Simulation summary

tetragonal Cu9Cd2Ge in P4/mmm, No. 123
functional: PBEsol
softest optical mode frequency at q = 0 (negative if unstable): 75.85 cm⁻¹

TaNbAs2 in Imm2, +2.4% biaxial strain in the (001) plane, other dimensions held
functional: PBEsol
softest optical mode frequency at q = 0 (negative if unstable): 126.2 cm⁻¹

tetragonal Cu5Co3PtNi in P4mm, No. 99
functional: EAM (force field)
softest optical mode frequency at q = 0 (negative if unstable): 49.41 cm⁻¹

orthorhombic Ba3Ga2Ge2 in Immm, No. 71
functional: HSE06
softest optical mode frequency at q = 0 (negative if unstable): 52.47 cm⁻¹